Calculated properties

Calculations on Cu interstitial migration in Ti (P63/mmc) with DFT (r2SCAN) yield a local magnetic moment on Cu in the transition state of 0.0 Bohr magnetons, a relaxation volume ΔV_rel at the transition state of 14.7 Å^3 and a shortest Cu-Ti interatomic distance at the saddle point of 2.27 Å.